DFT results

With a collision-limit estimate on ωB97M-V//PBE0-D3(BJ) with Lindemann falloff, we obtain for the gas-phase reaction HCOOH → HCO + OH (remark: not checked against measurements) a log10 of the upper-bound rate coefficient in s⁻¹ (300 °C, 100 Pa N2 buffer gas) of -27.3.
With a collision-limit estimate on r²SCAN-D4//PBE0-D3(BJ) with Lindemann falloff, we obtain for the gas-phase reaction TiCpCl3 → TiCl3 + Cp (remark: not checked against measurements) a log10 of the upper-bound rate coefficient in s⁻¹ (300 °C, 100 Pa N2 buffer gas) of -9.1.
Calculations on the gas-phase reaction SiCl3OC(CH3)(CHC(CH3)(O)) → SiCl3OC(CH3)(CHC(CH2)(O)) + H with a collision-limit estimate on CCSD(T)//PBE0-D3(BJ) with Lindemann falloff (remark: not checked against measurements) yield a log10 of the upper-bound rate coefficient in s⁻¹ (300 °C, 100 Pa N2 buffer gas) of -18.7.
With a collision-limit estimate on PBE0-D3(BJ) with Lindemann falloff, we obtain for the gas-phase reaction MoI3 → MoI2 + I (remark: not checked against measurements) a log10 of the upper-bound rate coefficient in s⁻¹ (300 °C, 100 Pa N2 buffer gas) of -9.8.
With a collision-limit estimate on ωB97M(2)//PBE0-D3(BJ) with Lindemann falloff, we obtain for the gas-phase reaction CH3CHCHCCH → CH3CHCCCH + H (remark: not checked against measurements) a log10 of the upper-bound rate coefficient in s⁻¹ (300 °C, 100 Pa N2 buffer gas) of -22.0.
With a collision-limit estimate on ωB97M-V//PBE0-D3(BJ) with Lindemann falloff, we obtain for the gas-phase reaction POF3 → PF2O + F (remark: not checked against measurements) a log10 of the upper-bound rate coefficient in s⁻¹ (300 °C, 100 Pa N2 buffer gas) of -36.8.
Calculations on the gas-phase reaction Al(N(CH3)2)2F → Al(N(CH3)2)(CH3N)F + CH3 with a collision-limit estimate on r²SCAN-D4//PBE0-D3(BJ) with Lindemann falloff (remark: not checked against measurements) yield a log10 of the upper-bound rate coefficient in s⁻¹ (300 °C, 100 Pa N2 buffer gas) of -10.0.
With a collision-limit estimate on r²SCAN-D4//PBE0-D3(BJ) with Lindemann falloff, we obtain for the gas-phase reaction PhEt → cyclo[C(CHCH3)CHCHCHCHCH] + H (PhEt: ethylbenzene) (remark: not checked against measurements) a log10 of the upper-bound rate coefficient in s⁻¹ (300 °C, 100 Pa N2 buffer gas) of -13.8.
With a collision-limit estimate on PBE0-D3(BJ) with Lindemann falloff, we obtain for the gas-phase reaction ScCp2Cl → ScCp2 + Cl (remark: not checked against measurements) a log10 of the upper-bound rate coefficient in s⁻¹ (300 °C, 100 Pa N2 buffer gas) of -26.2.
With a collision-limit estimate on ωB97M-V//PBE0-D3(BJ) with Lindemann falloff, we obtain for the gas-phase reaction AlH2(CH3O) → AlH(CH3O) + H (remark: not checked against measurements) a log10 of the upper-bound rate coefficient in s⁻¹ (300 °C, 100 Pa N2 buffer gas) of -16.1.
Calculations on the gas-phase reaction Ni(CH2CHCH2)2 → Ni(CH2CHCH2) + CH2CHCH2 with a collision-limit estimate on r²SCAN-D4//PBE0-D3(BJ) with Lindemann falloff (remark: not checked against measurements) yield a log10 of the upper-bound rate coefficient in s⁻¹ (300 °C, 100 Pa N2 buffer gas) of -11.8.
With transition-state theory on ωB97M-V//PBE0-D3(BJ) with Lindemann falloff, we obtain for the gas-phase reaction Al(Me-amd)Cl2 → Al(CH3)Cl2 + CH3NCNCH3 (Me-amd: N,N'-dimethylacetamidinate) (remark: this method missed its lab check on main-group rates; the saddle lies below the separated products; a bond opens before this saddle, over an unknown barrier) a log10 of the upper-bound rate coefficient in s⁻¹ (300 °C, 100 Pa N2 buffer gas) of -10.0.